Simulation summary

Q: What does rev-vdW-DF2 give for the reaction Al(Me-amd)* → Al* + Me-amd* on Cu(111) (Me-amd: N,N'-dimethylacetamidinate) (remark: DFT didn't follow the whole path)?
A: The d<sub>TS</sub>(Al-N), breaking bond is 3.47 Å, the TS imaginary mode frequency with a frozen slab (absolute value) is 29 cm^-1, the net Bader charge of the adsorbate at the transition state is 0.26 e and the ΔZPE‡ (forward) is -0.02 eV.